DFT results

According to r2SCAN, PbO in Fm-3m (on the lattice of BaO) has a bulk modulus of 39 GPa. In the lab, unstrained PbO (massicot, Pbcm) shows a bulk modulus of 23 GPa (isothermal).
According to SCAN+rVV10, TaPtSe3Te in Cm has a calculated band gap of 0.00 eV.
At the PBEsol+DMFT level, MnIr4CuGa2 in P4/mmm, no. 123 (remark: not the ground state) shows a calculated band gap of 0.00 eV.
According to WC, W2Fe3Si in P63/mmc, no. 194 (spins up-up-down) has a largest spin moment on one atom of 0.843 μB and an energy relative to the parallel start of 77.98 meV per Fe atom.
According to LDA, ZrFeOs2B2 in Cmmm, no. 65 (spins 120° spiral) (remark: doubtful) has an energy relative to the parallel start of 39.25 meV per Fe atom.
At the HSE06 level, ordered CdAl0.5In1.5Se4 in R-3m, no. 166 shows a density of 5.667 g/cm³, a mean distance to the nearest neighbour of 2.639 Å, a lattice constant a of 7.999 Å, a lattice constant c of 19.48 Å and a mean distance from the Se site to its 4 nearest neighbours of 2.695 Å.
According to PET-OMat-S+D3(BJ) (machine-learned potential), ordered In0.2Ga0.2Al0.6Sb in Cm, no. 8 (+1.6% biaxial strain in the (001) plane, other dimensions held) has an energy relative to the unstrained cell of 5.304 meV/atom and a mean in-plane stress, positive in tension of 1.689 GPa.
According to r2SCAN, MnNiZn6 in Fm-3m (remark: not the ground state) has a net moment of 0.33 μB per atom.
According to MACE-MPA-0 (machine-learned potential), Hf3Zr2C4N in R3m, no. 160 (remark: without LO-TO splitting) has a top optical phonon of 665 cm⁻¹.
At the r2SCAN level, MnMo7 in P4/mmm, no. 123 (+1.6% biaxial strain in the (100) plane, other dimensions held) shows a density of states within about 0.2 eV of the Fermi level of 0.649 states/eV per atom, a spin polarisation near the Fermi level of 20.35 % and a largest spin moment on one atom of 3.080 μB.
According to PBEsol, Ca4SnTe5 in I4/mmm, no. 139 (at 6 GPa) has a calculated smallest direct gap of 0.466 eV.
According to PBEsol, ScMnPb in P4/nmm, no. 129 has a net moment of 0.78 μB per atom.